Calculated properties

Calculations on La2Rh7 (R-3m) (cell and coordinates from the r²SCAN meta-GGA) with r2SCAN yield a ρ₀λ product along a (constant mean free path approximation) of 11.2 ×10⁻¹⁶ Ω m², a ρλ along the c axis at constant λ of 22.7 ×10⁻¹⁶ Ω m² and a resistivity scaling figure of merit ρλ (constant-λ approximation, from orientation-averaged σ) of 13.5 ×10⁻¹⁶ Ω m². With a mean-field microkinetic model on optB88-vdW//rev-vdW-DF2 (worse than guessing on published processes), we obtain for the three-step RhCp(CO)2/O2/NH3 thermal ALD process for Rh on Rh(111) (doses: 10 Pa for 2 s then 100 Pa for 10 s then 100 Pa for 10 s, with 5 s purges) (remark: this model missed its lab check; the model has no sink for the precursor's carbon, so any that stays limits growth) a low-temperature edge of the ALD window for temperatures scanned from 50 to 400 °C of 125 °C. Calculations on a C atom (in C5H5; bonded to H and 2 C, and to W of the surface; C-C 1.47 to 1.48 Å, C-surface W 2.37 Å; one of 2 alike) of the adsorbed product of the step RuCp2 → Ru(C5H5)* + C5H5* on clean W(110) (0.88 nm⁻² coverage) with RPBE ΔSCF on r²SCAN+rVV10 geometries (remark: not checked against measurements; the product may have lower forms) yield a C 1s core-electron binding energy shift (ΔCEBE) from C attached to H, 2 C and Ru in an isolated RuCp2 molecule after adding the work function of the surface without adsorbate of -1.13 eV. Calculations on a free-standing (001) slab of tetragonal (P42/nmc) ZrO2 with 8 cation layers (Miller indices based on a 3.6 × 3.6 × 5.2 Å unit cell, relaxed in-plane lattice constants, areas taken before relaxation, unpassivated) with r²SCAN+rVV10 (remark: this method missed its lab check; the film left that phase as it relaxed, and what it became depends on the search) yield a cation interlayer relaxation Δd_1,2 vs. bulk (counted from the surface inward, top and bottom averaged) of -4.6 %, a cation interlayer relaxation Δd_2,3 vs. bulk (counted from the surface inward, top and bottom averaged) of 5.6 %, a cation interlayer relaxation Δd_3,4 vs. bulk (counted from the surface inward, top and bottom averaged) of -5.2 % and a cation interlayer relaxation Δd_4,5 vs. bulk (counted from the surface inward, top and bottom averaged) of 5.2 %. With B2GP-PLYP-D3(BJ)//ωB97X-D3(BJ), we obtain for gaseous IrF (name: iridium monofluoride) (remark: the singlet is spin-contaminated, so the true gap is probably about twice this) an E_el(S = 0) − E_el(S = 1) of 0.39 eV. Calculations on the gas-phase reaction ZrO⁻ → Zr⁻ + O with ωB97M-V//ωB97X-D3(BJ) (remark: not checked against measurements; an atom's spin-orbit lowering may be too small) yield a dissociation energy at 0 K of 8.43 eV. Calculations on NBN on Ru(0001) with rev-vdW-DF2 yield a minimum adsorbate–surface N–Ru distance of 2.06 angstrom, a minimum adsorbate–surface B–Ru distance of 2.17 angstrom and a max. N-B bond length (adsorbate) of 1.43 angstrom. With r²SCAN+rVV10//rev-vdW-DF2, we obtain for SiF3CH3 on Mo(110) (remark: the same calculation in rev-vdW-DF2 missed its lab check) an adsorption energy (negative values indicate binding) of -0.46 eV and an energy of formation from CH4(g), SiH4(g), HF(g) and H2(g) of -4.57 eV.